Calculated properties

Within r2SCAN+rVV10, orthorhombic HgYRbS3 (Cmcm) is found to have an electron effective mass of 0.37 m_0.
monoclinic RuCuRbCl6 (C2) was studied in r2SCAN+rVV10, where its electron effective mass equals 18.00 m_0.
triclinic C9H14N2O2S2 (P-1) was studied in r2SCAN+rVV10, where its electron effective mass equals 3.30 m_0.
trigonal NiAgKCl6 (P312) was studied in r2SCAN+U+rVV10, where its electron effective mass equals 12.00 m_0.